crystal; symmetry; case; experiment; method; remark; result
Sn₂ZnCdO₆; R3; on the lattice of CoZnSn2O6; -; HISS; without LO-TO splitting; highest-frequency Γ mode without LO–TO splitting 729 cm^-1
RaS₂; C2/c; -; -; HISS; -; "calculated smallest direct gap 3.430 eV; G_Hill 13.81 GPa; Hill Young's modulus E_H 36.79 GPa; ν (Hill average) 0.332; isotropic aggregate V_P 3.294 km s⁻¹; shear sound speed (polycrystalline) 1.652 km s⁻¹"
Ru₂YGeAs; I4mm; -; -; PET-OMAD-S (machine-learned potential); -; atomic volume 17.2 Å³/atom
Zn₂SiO₄-III; Pnma; +1% biaxial strain in the (010) plane, other dimensions held; unstrained Zn2SiO4 (willemite, R-3): band gap = 5.4 eV; DFT-HSE06; -; calculated smallest direct gap 4.657 eV
Al₂GaScN₄; Cmmm; -1.2% uniaxial strain along [100]; -; HSE06+BSE; -; RI at 589 nm (incl. excitons) 2.551
TlFeS2; C2/m; -; -; MS0; "not the ground state; doubtful"; ΔE_f -0.22 eV/atom
Hf₂KN₃; P3̄m1; -; -; GW (G0W0@PBE); -; calculated E_gap 2.58 eV
Ge5C; Imm2; -; -; DFT-PBEsol; -; atomic volume 18.6 Å³/atom